1. Cu3Ni3Sn2 [P-6m2, hexagonal], 1 + 1 superlattice: LAK reflectivity R(λ = 589 nm) 52.52 %, n(589 nm) 2.389, absorption index k at 589 nm 2.940, n(193 nm) 1.546, absorption index k at 193 nm 2.043